First-principles data

formula & space group & system & theory & remark & result \\
\hline
Ba$_2$LaTaO$_6$ & R$\bar{3}$ & substitutional strontium on the lanthanum site, 1 out of 4 & optB88-vdW & doubtful: it includes the strain energy of another functional's geometry & substitutional energy 3.22 eV \\
zirconium boride (ZrB$_2$) & P$\bar{3}$m1 & substitutional palladium on the zirconium site, 1 out of 18 & SevenNet-l3i5 (machine-learned potential) & - & substitutional energy 3.70 eV \\
ordered InTe$_{0.5}$Se$_{0.5}$ & P$\bar{3}$m1 & - & evGW0@r2SCAN & - & calculated minimum direct band gap 1.105 eV \\
ordered PbS$_{0.5}$Te$_{0.5}$ & C2/m & (001) surface plane, 7.2 Å thin film & HISS & - & calculated minimum direct band gap 0.727 eV \\
RuPtNi$_2$ & P4/mmm & (110) surface plane, 7.4 Å thin film & r2SCAN & - & surface energy γ 2.59 J/m2 \\
InGa2N2As & P3m1 & - & SevenNet-l3i5 (machine-learned potential) & - & average volume per atom 16.7 Å3/atom \\
Ti$_6$CoS$_2$ & P31m & neutral cobalt-on-titanium antisite defect (11-fold site), cell size N$_{atoms}$ = 27 & r2SCAN & - & avg. 1NN radial relaxation around the defect (+ outward, − inward) -0.028 Å; greatest distance moved by any host atom 0.198 Å \\
MgZnCd2O4 & Pmmm & - & MS-B86bl & - & average volume per atom 12.0 Å3/atom \\
Mg14CuAl & P-6m2 & - & r2SCAN & - & electronic density of states near the Fermi level (within about 0.4 eV) 0.322 states/eV per atom \\
K2Te5 & C2/m & neutral Te vacancy (4-fold site), 28-atom cell & r2SCAN & - & avg. 1NN radial relaxation around the defect (+ outward, − inward) -0.127 Å; greatest distance moved by any host atom 0.301 Å \\
TiMn$_2$S$_6$ & - & neutral manganese vacancy defect in a sheet, cell size N$_{atoms}$ = 27 & r2SCAN+rVV10 & - & total magnetic moment per cell 15 μB; highest spin moment of any atom 3.283 μB \\
KCaClBr$_2$ & Cmcm & substitutional strontium on the potassium site, 1 out of 6 & r2SCAN & - & lattice constant a 4.264 Å; b 13.90 Å; lattice constant c 10.17 Å; mean distance between the dopant and its 8 nearest neighbours 3.221 Å; volume change per atom -1.721 % \\
ordered AlSb$_{0.375}$P$_{0.625}$ & C2 & - & r2SCAN & - & ΔE$_f$ -0.41 eV per atom \\
La2RhBi4 & P-4m2 & Pb substituting for Bi (site 2 of 3), 1 in 16 & rev-vdW-DF2 & - & substitutional energy 0.31 eV \\
Sn$_4$Ge$_3$Si$_5$ & Pm & neutral silicon self-interstitial, pure-element reservoirs, 24-atom supercell & r2SCAN-L & doubtful: it includes the strain energy of another functional's geometry & formation energy 3.03 eV \\
NaLiTe & P4/nmm & (100) surface plane, 13.4 Å thin film & PBEsol & - & surface energy γ 0.43 J/m2 \\
K$_2$Cd$_2$F$_2$Br$_3$Cl & Pm & - & r2SCAN & - & average volume per atom 28.4 Å3/atom \\
IrRh$_3$ & Pmmm & (110) surface plane, 8.8 Å thin film & LDA & doubtful & electronic density of states near the Fermi level (within about 0.2 eV) 1.416 states/eV per atom \\
Cd$_3$HgGe$_2$Te$_8$ & C2 & - & r2SCAN & - & ΔE$_f$ -0.28 eV per atom \\
Pd5Sn & - & (110) film, about 9 Å thick ({111} on the underlying cubic axes) & r2SCAN & - & electronic density of states near the Fermi level (within about 0.2 eV) 0.686 states/eV per atom \\
A15 Nb$_3$Pt & - & substitutional molybdenum on the platinum site, 1 out of 8 & HSE06 & - & substitutional energy 1.06 eV \\
europium dihydride (EuH$_2$) & Pnma & - & PBEsol+SOC & - & total magnetic moment per atom 2.32 μB/atom \\
Cs3KAu2P2 & Pm & neutral P vacancy (site 1 of 2), 32-atom cell, from the pure elements & r2SCAN+D4 & - & formation energy 2.88 eV \\
Bi$_3$SbSe$_3$ & P2$_1$/m & substitutional germanium on the bismuth site (next to 1 Sb and 5 Se), 1 out of 12 & r2SCAN & - & substitutional energy 0.94 eV \\
YAgTe2 & P-3m1 & - & r2SCAN & - & hole eff. mass (directional harmonic avg.) 0.255 m₀ \\
Cd5ZnS3Se3 & Pm & neutral Cd vacancy (site 1 of 5), 24-atom cell, from the pure elements & PET-MAD-S 1.6 (machine-learned potential) & - & formation energy 3.87 eV \\
CaRh2GaSi & P4/nmm & (100) surface, 6.2 Å film & r2SCAN+SOC & - & surface energy γ 1.42 J/m2 \\
RuPd3SiGe3 & Pm & - & PET-MAD-S 1.6 (machine-learned potential) & - & bulk modulus B 125 GPa \\
D022 niobium trialuminide & I4/mmm & substitutional indium on the niobium site, with 11.1% indium & r2SCAN & - & electronic density of states near the Fermi level (within about 0.4 eV) 0.247 states/eV per atom \\
Y$_3$In$_4$ & R$\bar{3}$ & neutral indium vacancy defect (8-fold site), Y-rich case, periodic cell with 28 atoms & PBEsol & - & formation energy 0.42 eV \\
RbLiSnF$_6$ & P312 & - & HSE12 & - & calculated E$_{gap}$ 8.65 eV \\
Fe$_2$Co$_3$Ga & P$\bar{3}$m1 & (10$\bar{1}$0) surface plane, 6.9 Å thin film & HSE06 & - & E$_{vac}$ − E$_F$ 4.15 eV \\